Simulation summary

At the DFT-PBE level, wolframite-type scandium orthotantalate shows a calculated least direct gap of 4.08 eV. At the DFT-HSE06 level, Be₃Cs₂S₄ (Ibam, No. 72) shows a calculated least direct gap of 4.01 eV and a density of 3.58 g/cm³. At the DFT-HSE06 level, perovskite thallium manganese trifluoride shows a calculated least direct gap of 4.53 eV and a density of 6.74 g/cm³. When TlMnF3 (Pm-3m) is measured, the density is 6.79 g/cm³ (cubic perovskite). At the DFT-HSE06 level, BiAg₃S₂Cl₂ (R-3m, No. 166) shows a calculated least direct gap of 2.04 eV. According to DFT-r2SCAN, ScYS₃ (Pnma, No. 62) has a calculated least direct gap of 2.26 eV. At the DFT-r2SCAN level, Fe(SO4)F (C2/c) shows a calculated least direct gap of 2.09 eV. At the DFT-HSE06 level, Pb₂OI₂ (C2/m, No. 12) shows a calculated least direct gap of 2.99 eV. According to HSEsol, In2BrCl (Amm2) has a calculated least direct gap of 1.63 eV, a density of 4.82 g/cm³ and an energy above competing phases of 11 meV/atom.